Calculated properties

DFT (r2SCAN) run on MgTi4InN2 [P-6m2] finished: mean atomic volume = 15 Å³ per atom
DFT (r2SCAN) run on Fe2CoPt5 [Pbam] finished: mean atomic volume = 14 Å³ per atom